Calculated properties

MgAg6Al in P4/mmm by MS1 => electronic density of states near the Fermi level (within about 0.4 eV) 0.278 states/eV per atom
LaAu4Sb in F-43m by DFT-r2SCAN (remark: doubtful) => electronic density of states near the Fermi level (within about 0.4 eV) 0.312 states/eV per atom
Ba2Zn4InGe3 in P-4m2, neutral germanium vacancy (VGe) (4-fold site), 30-atom cell by DFT-PBEsol => electronic density of states near the Fermi level (within about 0.4 eV) 0.312 states/eV per atom
TiAl3-type Pd3In by r2SCAN+SOC => electronic density of states near the Fermi level (within about 0.4 eV) 0.485 states/eV per atom
TiTaMoRu in F-43m, substitutional bismuth on the tantalum site (BiTa), 1 in 8 by HSE12s => electronic density of states near the Fermi level (within about 0.4 eV) 0.636 states/eV per atom
Hf2TiSi2 in P4/mbm, neutral Ti vacancy, 30-atom cell by DFT-PBEsol => electronic density of states near the Fermi level (within about 0.4 eV) 0.732 states/eV per atom
La8As3PSe4 in R-3m by DFT-PBEsol => electronic density of states near the Fermi level (within about 0.4 eV) 0.428 states/eV per atom
Ca2MgCu2 in P-3m1, substitutional lead on the magnesium site (PbMg), 1 in 6 by GAM (remark: doubtful: it relaxed to a cell whose proportions differ from the given one's by over 8%) => electronic density of states near the Fermi level (within about 0.4 eV) 0.667 states/eV per atom